* Fe8Al2Si(100) surface (space group C2/m, No. 12), 5.0 Å film: DFT-PBEsol work function 4.13 eV
* ZrNiGe(11-20) surface (space group P6_3mc, No. 186), 8.1 Å film: hybrid DFT (HSE06) work function 4.04 eV
* MgTi5(11-20) surface (space group P-6m2, No. 187), 8.8 Å film: r2SCAN+rVV10 work function 3.44 eV
* Cu2Sn3, (0001) surface slab, about 8 Å thick: DFT (r2SCAN) work function 4.08 eV
* Nb3MoRu2, (010) film, about 13 Å thick ({110} on the underlying cubic axes), with Rh for the outermost Ru: DFT-PBEsol work function 4.46 eV
* NbMo4(101) surface (space group I4/m, No. 87), 8.6 Å film: DFT (r2SCAN) work function 3.80 eV
* SrIrSi(100) surface (space group P4/nmm, No. 129), 6.1 Å film: DFT (r2SCAN) work function 3.04 eV
* Cu2In2Sb(100) surface (space group C2/m, No. 12), 12.9 Å film: TASK work function 3.99 eV